With GGA-PBEsol, we obtain for the He interstitial at a ⟨100⟩ edge dislocation in W in No. 229 (b = ⟨100⟩, ξ ∥ ⟨011⟩, (011) glide plane, defect repeated periodically every 8.9 Å along the line) (remark: the same calculation in r2SCAN missed its lab check) a binding energy to the dislocation (positive if they attract) of 3.79 eV.

With HSE06 on r2SCAN geometries, we obtain for H interstitial at the perfect screw (0°) dislocation in SiC in No. 216 (Burgers vector 1/2⟨110⟩, line along ⟨110⟩, core structure: glide set, reconstructed with a double period, one defect per 12.3 Å of line) (remark: the same calculation in r2SCAN missed its lab check in Si) a binding energy to the dislocation (positive if they attract, charge +1) of 2.07 eV and a binding energy to the dislocation (positive if they attract, charge -1) of 1.91 eV.

Calculations on Os on Al's site at the 1/2⟨110⟩ 60° dislocation in Al in Fm-3m (Burgers vector 1/2⟨110⟩, line along ⟨110⟩, glide plane (111), one defect per 8.5 Å of line) with RPBE on PBEsol geometries (remark: the same calculation in r2SCAN missed its lab check) yield a binding energy to the dislocation (positive if they attract) of 0.27 eV.

With HSE06 on r2SCAN geometries, we obtain for Ga-site Si at a perfect (undissociated) screw dislocation in GaP in No. 216 (Burgers vector 1/2⟨110⟩, line along ⟨110⟩, core structure: glide set, reconstructed with a double period, one defect per 15.4 Å of line) (remark: the same calculation in r2SCAN missed its lab check in Si) a binding energy to the dislocation (positive if they attract, Fermi level 0.4 eV above the valence band) of 0.20 eV and a binding energy to the dislocation (positive if they attract, Fermi level 1.74 eV above the valence band) of 1.20 eV.

With r²SCAN, we obtain for substitutional Bi on the Si site at the 90° Shockley partial dislocation in Si in No. 227 (Burgers vector 1/6⟨112⟩, line along ⟨110⟩, glide plane (111), core structure: glide set, with the single-period reconstruction, one defect per 15.4 Å of line) (remark: this method missed its lab check) a binding energy to the dislocation (positive if they attract, charge +1) of 0.48 eV.

With HSE06 on r2SCAN geometries, we obtain for Ge-site As at a perfect (undissociated) screw dislocation in Ge in No. 227 (Burgers vector 1/2⟨110⟩, line along ⟨110⟩, core structure: glide set, reconstructed with a double period, one defect per 16.1 Å of line) (remark: the same calculation in r2SCAN missed its lab check in Si; the clean core has a lower form, which was corrected for; an electronic state is unsure) a binding energy to the dislocation (positive if they attract, Fermi level 48% of the way up the gap, charge 0 at the core and +1 in the bulk) of 0.18 eV and a binding energy to the dislocation (positive if they attract, charge +1) of 0.14 eV.

Calculations on substitutional Ge on the Al site at the Sb-core 90° Shockley partial in AlSb in No. 216 (Burgers vector 1/6⟨112⟩, line along ⟨110⟩, glide plane (111), core structure: glide set, with the double-period reconstruction, one defect per 17.5 Å of line) with r²SCAN (remark: this method missed its lab check in Si) yield a binding energy to the dislocation (positive if they attract, charge 0) of 0.40 eV.

With r²SCAN, we obtain for Ni on In's site at the In core of the Lomer edge dislocation in InP in F-43m (Burgers vector 1/2⟨110⟩, line along ⟨110⟩, glide plane (001), core structure: 5/7 ring, one defect per 16.7 Å of line) (remark: this method missed its lab check in Si; may be much too strong, as the cell's other dislocations add to the shear; includes the potential of a charged line, which depends on the cell; the crystal between the cell's cores is strongly sheared) a binding energy to the dislocation (positive if they attract, Fermi level 0.37 eV above the valence band) of 0.88 eV and a binding energy to the dislocation (positive if they attract, Fermi level 0.61 eV above the valence band) of 0.46 eV.

With r²SCAN, we obtain for Cr_Ga at a perfect a-type screw dislocation in the basal plane in GaN in No. 186 (Burgers vector 1/3⟨11-20⟩, line along ⟨11-20⟩, core structure: shuffle set, in the middle of a six-membered ring, one defect per 12.7 Å of line) (remark: this method missed its lab check in Si) a binding energy to the dislocation (positive if they attract, Fermi level 0.16 eV above the valence band) of 0.34 eV and a binding energy to the dislocation (positive if they attract, Fermi level 2.15 eV above the valence band) of 1.10 eV.

Calculations on substitutional Sc (Ta site) at the 1/2⟨111⟩ dislocation of screw character in Ta in No. 229 (dislocation with b = 1/2⟨111⟩ lying along ⟨111⟩, defect–image distance 8.5 Å along the line) with r2SCAN on PBEsol geometries (remark: this method missed its lab check) yield a binding energy to the dislocation (positive if they attract) of 0.24 eV.

With r²SCAN, we obtain for carbon on the aluminum sublattice at a threading screw dislocation with b = [0001] in AlN in No. 186 (b = [0001], line direction [0001], lowest-energy core found, one defect every 10.0 Å along the line) (remark: this method missed its lab check in Si) a binding energy to the dislocation (positive if they attract, charge +1) of 5.72 eV, a binding energy to the dislocation (positive if they attract, charge 0) of 6.21 eV and a binding energy to the dislocation (positive if they attract, charge -1) of 7.03 eV.

With HSE06 on r2SCAN geometries, we obtain for Cu substituting for Zn at an a-type threading edge dislocation (TED) in ZnO in No. 186 (Burgers vector 1/3⟨11-20⟩, line along [0001], glide plane (1-100), core structure: 8 ring, one defect per 10.4 Å of line) (remark: the same calculation in r2SCAN missed its lab check in Si) a binding energy to the dislocation (positive if they attract, Fermi level 0.21 eV above the valence band) of 0.71 eV and a binding energy to the dislocation (positive if they attract, Fermi level 2.45 eV above the valence band) of 0.71 eV.

With RPBE on PBEsol geometries, we obtain for Os substituting for Mo at a ⟨100⟩ edge dislocation in Mo in No. 229 (b = ⟨100⟩, ξ ∥ ⟨011⟩, (011) glide plane, defect repeated periodically every 8.9 Å along the line) (remark: the same calculation in r2SCAN missed its lab check in other metals) a binding energy to the dislocation (positive if they attract) of 1.04 eV.

With r²SCAN, we obtain for interstitial Zn at the core of the 30° Shockley partial dislocation with Al core atoms in AlP in No. 216 (Burgers vector 1/6⟨112⟩, line along ⟨110⟩, glide plane (111), core structure: glide set, with its core atoms paired along the line, one defect per 15.5 Å of line) (remark: this method missed its lab check in Si; includes the potential of a charged line, which depends on the cell) a binding energy to the dislocation (positive if they attract, Fermi level 1.04 eV above the valence band) of 1.16 eV and a binding energy to the dislocation (positive if they attract, Fermi level 1.85 eV above the valence band) of 1.16 eV.

With HSE06 on r2SCAN geometries, we obtain for substitutional O on the Sb site at the Ga-core 90° Shockley partial in GaSb in No. 216 (Burgers vector 1/6⟨112⟩, line along ⟨110⟩, glide plane (111), core structure: glide set, with the double-period reconstruction, one defect per 17.3 Å of line) (remark: the same calculation in r2SCAN missed its lab check in Si; includes the potential of a charged line, which depends on the cell; an electronic state is unsure) a binding energy to the dislocation (positive if they attract, Fermi level 0.1 eV above the valence band) of 1.17 eV and a binding energy to the dislocation (positive if they attract, Fermi level 0.68 eV above the valence band) of 1.03 eV.

With dielectric-dependent r2SCAN hybrid on r2SCAN geometries, we obtain for Ag on an interstitial site at the Cd core of the interstitial-type Frank partial dislocation in CdTe in No. 216 (b = 1/3⟨111⟩, ξ = ⟨110⟩, SF plane (111), best core geometry from the search, supercell length 18.5 Å per defect along the line) (remark: the same calculation in r2SCAN missed its lab check in Si; includes the potential of a charged line, which depends on the cell) a binding energy to the dislocation (positive if they attract, charge +1) of 0.61 eV.